Computed values

wurtzite aluminum nitride in P6₃mc, magnesium on the aluminum site next to zirconium on the aluminum site, charge +1, spin 1/2, about Cs symmetry, nucleus: N with 4 Al at 1.89 Å, 2.9 Å from the atom with the most spin by hybrid DFT (HSE06) => ¹⁴N principal hyperfine coupling constant (smallest in magnitude) -0.88 MHz, ¹⁴N HFC principal value Aii (second largest in magnitude) -0.91 MHz, largest-magnitude principal value of the ¹⁴N hyperfine tensor 8.92 MHz, core polarisation term of the ¹⁴N isotropic HFCC -3.15 MHz